interstitial H in amorphous In-Ga-Zn oxide (In:Ga:Zn = 1:4:1), 174-atom sample no. 1, Fermi level at the conduction band minimum, against ½H2; r2SCAN meta-GGA (remark: a learned potential made the glass; not checked against measurements; includes a lasting rearrangement of the glass); most-stable-site formation energy (charge -1, OH plus two adjacent trapped electrons): 0.33 eV
O-site vacancy in a low-density amorphous InGaZnO4 model (5.53 g/cm³), 168-atom cell, configuration 4, Fermi energy at the conduction band edge, ½O2 reference; HISS (remark: a learned potential made the glass; not checked against measurements); site-minimum formation energy, charge 0: 2.60 eV
O-site vacancy in amorphous quaternary In–Ga–Zn–O, In:Ga:Zn = 1:1:4, 156-atom cell, configuration 2, Fermi energy at the conduction band edge, ½O2 reference; r2SCAN meta-GGA (remark: a learned potential made the glass; not checked against measurements; corrected for the glass's own relaxation); site-minimum formation energy, charge +2: 1.86 eV
O-site vacancy in amorphous quaternary In–Ga–Zn–O, In:Ga:Zn = 4:1:1, 174-atom cell, configuration 1, Fermi energy at the conduction band edge, ½O2 reference; HSE06 hybrid DFT (remark: a learned potential made the glass; not checked against measurements; corrected for the glass's own relaxation); site-minimum formation energy, charge +2: 1.17 eV
H_i in a-In-Ga-Zn-O (In:Ga:Zn = 1:3:2), sample-averaged, Fermi level at the conduction band minimum (n-type limit), ½H2 reference; HSE06 hybrid DFT (remark: a learned potential made the glass; not checked against measurements); site-minimum formation energy, charge +1: -0.72 eV; lowest formation energy over sites at charge -1, considering only hydride configurations at -1: 0.48 eV
H_i in a-In-Ga-Zn-O (In:Ga:Zn = 1:1:2), 162-atom cell, configuration 6, Fermi energy at the conduction band edge, ½H2 reference; DD-PBE0 (remark: a learned potential made the glass; not checked against measurements); site-minimum formation energy, charge +1: -0.65 eV; lowest formation energy over sites at charge -1, considering only hydride configurations at -1: 0.09 eV
an O vacancy in amorphous In-Ga-Zn oxide (In:Ga:Zn = 2:1:1), 171-atom sample no. 8, Fermi level at the conduction band minimum, against ½O2; HSE06 hybrid DFT (remark: a learned potential made the glass; not checked against measurements); site-minimum formation energy, charge +2: 1.67 eV; site-minimum formation energy, charge 0: 2.34 eV
O vacancy in amorphous Ga–Zn–O with a cation ratio Ga:Zn of 2:1, 168-atom cell, configuration 8, Fermi energy at the conduction band edge, ½O2 reference; DD-PBE0 (remark: a learned potential made the glass; not checked against measurements); site-minimum formation energy, charge 0: 2.69 eV
an O vacancy in amorphous In-Ga oxide (In:Ga = 1:5), 180-atom sample no. 3, Fermi level at the conduction band minimum, against ½O2; HISS (remark: a learned potential made the glass; not checked against measurements); site-minimum formation energy, charge +2: 3.44 eV; site-minimum formation energy, charge 0: 3.11 eV
H_i in a-In-Ga-Zn-O (In:Ga:Zn = 1:3:6), 154-atom cell, configuration 6, Fermi energy at the conduction band edge, ½H2 reference; HSE06 (relaxed in HSE06) (remark: a learned potential made the glass; not checked against measurements); site-minimum formation energy, charge +1: -0.63 eV; lowest formation energy over sites at charge -1, considering only hydride configurations at -1: 0.52 eV; most-stable-site formation energy (charge -1, OH plus two adjacent trapped electrons): -0.13 eV
O-site vacancy in amorphous quaternary In–Ga–Zn–O, In:Ga:Zn = 5:1:3, sample-averaged, Fermi level at the conduction band minimum (n-type limit), ½O2 reference; HSE06 (relaxed in HSE06) (remark: a learned potential made the glass; not checked against measurements); site-minimum formation energy, charge +2: 1.49 eV; site-minimum formation energy, charge 0: 2.41 eV
H interstitial in amorphous Ga-Zn-O (Ga:Zn = 1:5), 150-atom cell, configuration 4, Fermi energy at the conduction band edge, ½H2 reference; HSE06 hybrid DFT (remark: a learned potential made the glass; not checked against measurements; includes a lasting rearrangement of the glass); most-stable-site formation energy (charge -1, OH plus two adjacent trapped electrons): 0.13 eV